DFT results

With DD-PBE0 on HSE06 geometries, we obtain for Hf on Al's site next to a vacancy of Al in alpha-Al2O3 (space group R-3c) (charge 0, spin 1, about C1 symmetry, nucleus: Al with 6 O at 1.82 to 1.98 Å, 1.93 Å from the atom with the most spin, mean of 2 alike) a quadrupole coupling eQVzz/h of ²⁷Al of 3.26 MHz and a net spin on the atom (in its Voronoi cell) of -0.007 electrons.